Q: What does RPBE ΔSCF on r2SCAN+rVV10 geometries give for a surface Co atom (bonded to 9 Co, and to Al of the adsorbate; 0.1 Å below the adsorbate-free surface's top heavy atom; one of 2 alike) beside the adsorbed product of the step AlCl3 → AlCl2* + Cl* on adsorbate-free Co (0001) facet (coverage 1.19 per nm²) (remark: its lab check passed, but had no case like this; its calibration, in a metal, may not carry over; the product may have lower forms; about the mean of a spin-split line)?
A: The binding energy of the Co 2p3/2 photoemission line (zero at the Fermi level, calibrated using one measured line) is 778.22 eV.